First-principles data

Formula & Space group & Case & Functional & Remark & Result \\
\hline
Ca1 Cr2 F10 & C2 & - & r2SCAN+U & - & calculated minimum direct energy gap 1.47 eV \\
Ag1 F6 Ga1 Mg1 & P3̄1c & - & DFT (r2SCAN) & - & per-axis rms displacement of Ag atoms from equilibrium at 0 K 0.047 angstrom; per-axis rms displacement of Mg atoms from equilibrium at 0 K 0.055 angstrom; per-axis rms displacement of Ga atoms from equilibrium at 0 K 0.042 angstrom; per-axis rms displacement of F atoms from equilibrium at 0 K 0.065 angstrom \\
Bi1 In2 Ni1 O6 & R3 & - & r2SCAN+U & - & average on-site IFC (Bi) 271 N/m; average on-site IFC (Ni) 153 N/m; average on-site IFC (In) 236 N/m; average on-site IFC (O) 148 N/m \\
MgMnF6 & R-3 & at 300 K & r2SCAN+U & - & 50% thermal conductivity accumulation frequency at 100 nm grain size 84 cm-1; 90% thermal conductivity accumulation frequency at 100 nm grain size 327 cm-1 \\
Bi1 Ca1 O3 & R3 & mobile electrons & r2SCAN with spin–orbit coupling & The electrons are so heavy that they may hop rather than move in bands, which the calculation assumes & thermoelectric power at 300 K and a carrier density of 1e+18 cm⁻³ -782 uV/K; thermoelectric power at 300 K and a carrier density of 1e+19 cm⁻³ -583 uV/K; thermoelectric power at 300 K and a carrier density of 1e+20 cm⁻³ -385 uV/K; thermoelectric power at 300 K and a carrier density of 1e+21 cm⁻³ -189 uV/K \\
MnIn(BO3)2 & P-1 & - & r2SCAN+U & without LO-TO splitting & top zone-centre optical mode 1289 cm-1 \\
MgZnSe2 & Cm & - & r2SCAN+rVV10 and r2SCAN & - & average energy of the polar longitudinal-optic modes 36 meV \\
O9 Pb3 Ti2 Zr1 & Cm & - & DFT (r2SCAN) & - & electron-phonon contribution to the band gap temperature coefficient at 300 K (fixed lattice) -0.45 meV/K; zero-point vibrational correction to the bandgap without lattice expansion -307 meV; fixed-lattice el-ph ΔE_g(300 K) including ZPR -388 meV \\
K1 Sb1 Zn1 & P6̄m2 & - & r2SCAN and r2SCAN+rVV10 & signs depend on the cell's orientation & ionic Pockels coefficient r22 0.76 pm/V \\
black P & Cmce & holes & HSE06 with spin–orbit coupling & - & thermoelectric power at 900 K and a carrier density of 1e+18 cm⁻³ 31 uV/K; thermoelectric power at 900 K and a carrier density of 1e+19 cm⁻³ 251 uV/K; thermoelectric power at 900 K and a carrier density of 1e+20 cm⁻³ 127 uV/K \\
Ni1 O6 Pb1 Sr3 & R3̄c & - & r2SCAN+U and HSE06 & - & frequency of the strongest IR mode 338 cm-1; band strength A of the most intense IR absorption 1500 km/mol; combined IR intensity of all vibrational modes 6363 km/mol; highest polar LO phonon frequency 535 cm-1 \\
ZnPdPt2O6 & Cmmm & at 300 K & DFT (r2SCAN) & - & a-axis phonon thermal conductivity κ_ph 19 W m⁻¹ K⁻¹; LTC along the b-axis 14 W m⁻¹ K⁻¹; c-axis lattice thermal conductivity 29 W m⁻¹ K⁻¹ \\